## bilayer 3R-WSe2 with stacking sequence AbA-BcB from bottom to top, compressed along the stacking direction at 2 GPa, stacking written bottom first, anions in caps
r2SCAN+rVV10 results
remark: not checked against measurements
valence band maximum relative to the vacuum above (at Γ): -5.124 eV
share of the valence band maximum on layer 1 from the bottom: 46 %
share of the valence band maximum on layer 2 from the bottom: 54 %
conduction band minimum relative to the vacuum above (at K): -3.752 eV
share of the conduction band minimum on layer 1 from the bottom: 100 %
share of the conduction band minimum on layer 2 from the bottom: 0.00 %

## 4-layer MoS2 with AbA BcB CbC BaB stacking, atomic planes listed from the bottom, A/B/C for anions and a/b/c for cations
r2SCAN+rVV10 results
remark: not checked against measurements
valence band maximum relative to the vacuum above (at Γ): -5.601 eV
share of the valence band maximum on layer 1 from the bottom: 7 %
share of the valence band maximum on layer 2 from the bottom: 34 %
share of the valence band maximum on layer 3 from the bottom: 43 %
share of the valence band maximum on layer 4 from the bottom: 15 %
conduction band minimum relative to the vacuum above (at K): -4.494 eV

## AbA CaC-stacked van der Waals heterostructure of monolayer MoSSe (Se-Mo-S, Se side down) on monolayer WSe2, site order bottom to top, uppercase = anion, coherently strained layers
r2SCAN+rVV10 results
remark: not checked against measurements
valence band maximum relative to the vacuum above (at Γ): -5.993 eV
share of the valence band maximum on layer 1 from the bottom: 31 %
share of the valence band maximum on layer 2 from the bottom: 69 %
conduction band minimum relative to the vacuum above (at K): -4.727 eV
share of the conduction band minimum on layer 1 from the bottom: 0.00 %
share of the conduction band minimum on layer 2 from the bottom: 100 %

## MoSe2 (bottom)/H-WSTe (top) bilayer with AbA CaC stacking and Te-W-S planes in ascending order, site order bottom to top, uppercase = anion, coherently strained layers
HSE06 on r2SCAN+rVV10 geometries results
remark: not checked against measurements
valence band maximum relative to the vacuum above (at Γ): -6.160 eV
share of the valence band maximum on layer 1 from the bottom: 2 %
share of the valence band maximum on layer 2 from the bottom: 98 %
conduction band minimum relative to the vacuum above (at K): -5.297 eV
share of the conduction band minimum on layer 1 from the bottom: 100 %
share of the conduction band minimum on layer 2 from the bottom: 0.00 %

## stack of α-In2Se3-type In2S3 (fourfold side down), α-In2Se3-type In2S3 (fourfold side up) and α-In2Se3-type In2S3 (fourfold side up) (bottom to top) in AbBcA BaCcB CbAaC stacking, atomic planes listed from the bottom, A/B/C for anions and a/b/c for cations
rev-vdW-DF2 results
remark: not checked against measurements; rough, as the gap is nearly or fully closed
valence band maximum relative to the vacuum above: -4.578 eV
conduction band minimum relative to the vacuum above: -4.629 eV

## a 3-layer stack of H-MoTe2 in AbA BcB CaC stacking, sites lettered from the bottom, anions in capitals
rev-vdW-DF2 results
remark: not checked against measurements
valence band maximum relative to the vacuum above: -5.064 eV
conduction band minimum relative to the vacuum above: -4.177 eV

## an antiparallel bilayer of HfS2 in AbC AcB stacking, under a vertical pressure of 2 GPa, sites lettered from the bottom, anions in capitals
rev-vdW-DF2 results
remark: not checked against measurements
valence band maximum relative to the vacuum above: -6.457 eV
conduction band minimum relative to the vacuum above: -5.341 eV

## bilayer SnS2 stacked AbC AcB with one layer rotated in plane by 180°, compressed along the stacking direction at 8 GPa, stacking written bottom first, anions in caps
HSE06 on r2SCAN+rVV10 geometries results
remark: not checked against measurements
valence band maximum relative to the vacuum above (at 0.38 of the way from Γ to K): -7.033 eV
share of the valence band maximum on layer 1 from the bottom: 51 %
share of the valence band maximum on layer 2 from the bottom: 49 %
conduction band minimum relative to the vacuum above (at M): -4.956 eV
share of the conduction band minimum on layer 1 from the bottom: 26 %
share of the conduction band minimum on layer 2 from the bottom: 74 %

## mirror-symmetric MoS2/WS2/MoS2 trilayer in the AbA/BcB/AbA configuration, site order bottom to top, uppercase = anion, coherently strained layers
rev-vdW-DF2 results
remark: not checked against measurements
valence band maximum relative to the vacuum above: -5.463 eV
conduction band minimum relative to the vacuum above: -4.420 eV

## 4-layer stack of GaS in AbbA BccB AbbA BccB stacking, atomic planes listed from the bottom, A/B/C for anions and a/b/c for cations
rev-vdW-DF2 with spin-orbit coupling results
remark: not checked against measurements
valence band maximum relative to the vacuum above (at 0.10 of the way from Γ to K): -5.925 eV
share of the valence band maximum on layer 1 from the bottom: 13 %
share of the valence band maximum on layer 2 from the bottom: 37 %
share of the valence band maximum on layer 3 from the bottom: 36 %
share of the valence band maximum on layer 4 from the bottom: 14 %
conduction band minimum relative to the vacuum above (at Γ): -4.179 eV

## parallel-stacked ZrSe2 (top)/GaSe (bottom) bilayer in the AbbA BcA configuration, site order bottom to top, uppercase = anion, coherently strained layers
optB86b-vdW results
remark: not checked against measurements
valence band maximum relative to the vacuum above: -5.735 eV
conduction band minimum relative to the vacuum above: -5.320 eV

## bilayer of WSSe (S-W-Se from the bottom) in AbA BcB stacking, atomic planes listed from the bottom, A/B/C for anions and a/b/c for cations
DFT-LDA results
remark: not checked against measurements
valence band maximum relative to the vacuum above: -4.645 eV
conduction band minimum relative to the vacuum above: -3.564 eV

## NbOI2-structured monolayer NbOBr2, at +4% strain along the halogen-bridged axis with the other axis held, relaxed from a polar start
r2SCAN+rVV10 results
remark: not checked against measurements
valence band maximum relative to the vacuum above (at X): -5.876 eV
conduction band minimum relative to the vacuum above (at Y): -4.902 eV

## a parallel bilayer of H-WTe2 on H-MoTe2 in AbA BcB stacking, sites lettered from the bottom, anions in capitals, strained to a common lattice
rev-vdW-DF2 results
remark: not checked against measurements
valence band maximum relative to the vacuum above: -4.905 eV
conduction band minimum relative to the vacuum above: -3.971 eV

## bilayer of α-In2Se3-type Ga2Se3 (fourfold side up) on α-In2Se3-type Ga2Se3 (fourfold side down) in AbBcA CaBbC stacking, atomic planes listed from the bottom, A/B/C for anions and a/b/c for cations
DFT-LDA results
remark: not checked against measurements
valence band maximum relative to the vacuum above: -4.919 eV
conduction band minimum relative to the vacuum above: -4.118 eV

## SnS-structured monolayer GeS, biaxial strain of -4%, optimized from a polar starting geometry
PBEsol with spin-orbit coupling results
remark: not checked against measurements
valence band maximum relative to the vacuum above (at 0.80 of the way from Γ to X): -3.897 eV
conduction band minimum relative to the vacuum above (at 0.82 of the way from Γ to Y): -3.386 eV